Calculated properties

Crystal & Symmetry & Case & Method & Remark & Result \\
\hline
Mn3S2Te & P3m1 & - & HSE06 & not the ground state & largest spin moment on one atom 4.415 μB \\
hexagonal Mo$_3$S$_8$Ti & P$\bar{6}$m2 & biaxial ε$_∥$ = -2%, (0001) plane & GFN1-xTB (tight binding) & doubtful: it relaxed to a cell whose proportions differ from the given one's by over 8% & calculated band gap 0.28 eV \\
tetragonal O$_8$Si$_3$Sn & P$\bar{4}$ & - & PBE & - & electron effective mass 0.82 m_e \\
hexagonal Cr$_3$Mn$_2$O$_8$ & P6$_3$mc & - & r2SCAN & - & largest spin moment on one atom 4.310 μB \\
tetragonal CaO$_6$Sn$_2$Sr & P4/mmm & - & rigid-ion Morse (force field) & - & volume 13.2 Å³/atom \\
hexagonal Al$_2$GeO$_6$Zn & P$\bar{6}$m2 & - & LDA & - & density of states within about 0.2 eV of the Fermi level 0.076 states/eV per atom \\
rhombohedral MgSe$_2$Zn & R3m & ε_[11$\bar{2}$0] = +1.5%, uniaxial & PBEsol & - & mean transverse strain -0.487 % \\
hexagonal AlNiZr & P$\bar{6}$2m & biaxial ε$_∥$ = -4.5%, (0001) plane & PBEsol & - & strain normal to the (0001) plane 8.587 % \\
rock-salt ZrS & Fm-3m & - & PBEsol & - & density of states within about 0.2 eV of the Fermi level 0.623 states/eV per atom; mean Fermi velocity 8.241 10⁵ m/s; shear modulus (Hill average) 61.79 GPa; Young's modulus (Hill average) 162.8 GPa; elastic constant C11 355.1 GPa; elastic constant C12 45.74 GPa \\
rhombohedral Hf$_2$N$_5$NbZr$_2$ & R3m & - & PBE & - & density of states within about 0.2 eV of the Fermi level 0.319 states/eV per atom \\
trigonal CuGa$_2$ & P$\bar{3}$m1 & - & PW91 & - & density of states within about 0.2 eV of the Fermi level 0.287 states/eV per atom; mean Fermi velocity 10.71 10⁵ m/s \\
tetragonal BrCl$_5$K$_2$Os & I4mm & - & RPBE & - & formation energy -1.25 eV/atom \\
cubic Co$_2$Mo & Fd$\bar{3}$m & ε_[001] = +0.75%, uniaxial & PBEsol & - & density 10.10 g/cm³; mean distance to the nearest neighbour 2.443 Å; shortest distance from Mo to its first shell of neighbours 2.710 Å; longest distance from Mo to its first shell of neighbours 2.837 Å; mean transverse strain -0.221 % \\
tetragonal As$_2$LaRu$_2$ & I4/mmm & - & PBEsol & - & volume 18.3 Å³/atom \\
tetragonal Ba$_3$O$_9$Sn$_2$Zr & P4/mmm & - & HSE06@PBE & - & calculated band gap 3.12 eV \\
HfZrTi2O8 & I-4 & +2.4% biaxial strain in the (001) plane, other dimensions held & PBE & - & mean in-plane stress, positive in tension 11.50 GPa \\